[SevenNet-0 (machine-learned potential)] orthorhombic Sn3Ge4Si3 in Imm2, no. 44, -0.75% (001) biaxial strain: strain-induced change in total energy = 0.553 meV per atom, ⟨σ∥⟩ (tension positive) = -0.468 GPa